* monoclinic HfO2 (P21/c), Ba on Hf's site next to Ta on Hf's site, charge 0, spin 1/2, about C1 symmetry, nucleus: O with 3 Hf at 2.05 to 2.12 Å, 2.67 Å from the atom with the most spin: DD-PBE0 on HSE06 geometries (remark: this charge is never the stable one) ¹⁷O A_iso -5.81 MHz, ¹⁷O anisotropic hfi parameter (A∥ − a)/2 -4.04 MHz, ¹⁷O quadrupole coupling constant -0.67 MHz, ∫(ρ↑ − ρ↓) dV over the atom's Voronoi cell 0.022 electrons
* corundum (Al2O3), rhodium at the aluminum position, charge -2, spin 1, about C3 symmetry, nucleus: O with 4 Al at 1.84 to 2.00 Å, 4.83 Å from the atom with the most spin, mean of 3 alike: PBEsol on HSE06 geometries ¹⁷O A_iso -1.93 MHz, ¹⁷O anisotropic hfi parameter (A∥ − a)/2 -0.37 MHz, ¹⁷O quadrupole coupling constant 2.84 MHz, ∫(ρ↑ − ρ↓) dV over the atom's Voronoi cell 0.004 electrons